When C$_{16}$H$_{15}$NO$_3$S$_2$ (P$\bar{1}$) is calculated with r2SCAN+rVV10, the average Bader volume of C is 10.8 Å³, the average Bader volume of H is 6.5 Å³, the average Bader volume of O is 17.0 Å³, the average Bader volume of N is 13.6 Å³ and the average Bader volume of S is 16.5 Å³.

When Cl5 Li1 Pu1 Rb1 (C2/c) is calculated with r2SCAN+rVV10 shifted to the HSE06 gap, the E$_{onset}$ (direct absorption, α = 1/μm) is 3.63 eV, the calculated absorption onset energy minus bandgap is 0.12 eV, the E$_{onset}$ (direct absorption, α = 10/μm) is 6.23 eV, the α at 589 nm (direct transitions only) is 0.00 per μm and the theoretical maximum power conversion efficiency of a 0.5 μm thick solar cell from direct absorption is 0.5 %.

When Ba4 La2 O12 Ru1 Sb1 (C2/m) is calculated with r²SCAN, the O 2p orbital occupancy per atom is 5.0 and the occupied O 2p band centre relative to the VBM is -2.15 eV.

When At2 Ra1 (Fm$\bar{3}$m) is calculated with HSE06, the calculated bandgap is 3.42 eV.